Task: estimate the LAK on r²SCAN geometries result for a Zn atom (bonded to 4 O; 3.67 Å from the defect) at an O vacancy holding two H (charge 0; as two H on metals; the missing O was bonded to 3 In and 1 Zn; nearest metals In at 2.0 Å, In at 2.1 Å, In at 2.4 Å, Zn at 2.7 Å and In at 3.3 Å) in a-InZnO (In:Zn = 2:1) (remark: such values missed their lab check; a learned potential made the glass).
Answer: ⁶⁷Zn quadrupole coupling C_Q (eQV_zz/h) 24.2 MHz